With linear response in r²SCAN, we obtain for Rh4GeAs3 in Pm an electron-phonon coupling λ in r2SCAN of 0.55.
Calculations on orthorhombic La3ZnO in Imma, #74 with linear response in r²SCAN yield an electron-phonon coupling λ in r2SCAN of 0.75.